HSE06 (relaxed in HSE06) predicts that interstitial N2 in a-InGaZnO with In:Ga:Zn = 1:2:1 (remark: a learned potential made the glass; not checked against measurements; a lower hop is often missed; one hop doesn't show how mobile it is) has a σ of the lowest single-hop migration energy E_m of N2 over void-adjacent sites (q = 0) of 0.90 eV.
DD-PBE0 gives interstitial O2 in a-InGaZnO with In:Ga:Zn = 1:3:2 (remark: a learned potential made the glass; not checked against measurements; it may sooner change its charge at most sites; a lower hop is often missed; one hop doesn't show how mobile it is; the sites that gave a value needn't be typical) a σ of the lowest single-hop migration energy E_m of O2 over void-adjacent sites (q = 0) of 1.26 eV.
DD-PBE0 gives an interstitial O2 molecule in amorphous Ga-Zn oxide (Ga:Zn = 5:1) (remark: a learned potential made the glass; not checked against measurements; it may sooner change its charge at most sites; a lower hop is often missed; one hop doesn't show how mobile it is) a σ of the lowest single-hop migration energy E_m of O2 over void-adjacent sites (q = 0) of 1.00 eV.
DD-PBE0 gives an interstitial O2 molecule in amorphous In-Ga oxide (In:Ga = 1:2) (remark: a learned potential made the glass; not checked against measurements; it may sooner change its charge at most sites; a lower hop is often missed; one hop doesn't show how mobile it is; the sites that gave a value needn't be typical) a σ of the lowest single-hop migration energy E_m of O2 over void-adjacent sites (q = 0) of 0.91 eV.